Formula & Case & Theory & Remark & ε(+2/0) − E_VBM, 4H-SiC [eV] \\
\hline
regular C-C bond with added 2 H near the interface of SiO2 on the polar faces of 4H-SiC (model 4) & distance from interface 1 1.1 Å, within 4H-SiC, (0001) Si-face in contact with SiO2 & HISS & one site in one model; the defect moves or rebonds away from this site; the same calculation in HSE06 missed its lab check & 0.59 \\